First-principles data

1. InGaZnO$_4$ in a low-density amorphous state at 5.24 g/cm³, O atom (neighbours Ga at 1.87 Å (which has 4 O), In at 2.02 Å (4 O), Zn at 2.17 Å (4 O); 1.84 Å from the defect) at an O vacancy (charge +2; the missing O was bonded to 1 In, 2 Ga and 1 Zn; nearest metals Ga at 1.9 Å, Ga at 2.0 Å, Zn at 2.1 Å, In at 2.5 Å and Zn at 3.7 Å): r²SCAN ΔSCF (remark: not checked against measurements; a learned potential made the glass; includes a lasting rearrangement of the glass; without the cell's charged background, about 0.2 eV higher per unit of positive charge) O 1s chemical shift in binding energy, referenced to the average of all O sites in the defect-free film -0.10 eV